Computed values

Crystal & Case & Method & Bond length r(Al–O) to the ligand's carboxyl group [angstrom] & Shortest Al–OH2 bond length [angstrom] & Maximum Al–O distance to coordinated water [angstrom] \\
\hline
aqueous [Al(C$_2$H$_3$O$_2$)(H$_2$O)$_5$]²⁺ ion & octahedral, singlet, ligand bound by 1 carboxyl O; ligand, in any protonation state: acetate & B3LYP-D4/C-PCM with no outer waters & 1.843 & 1.891 & 1.938 \\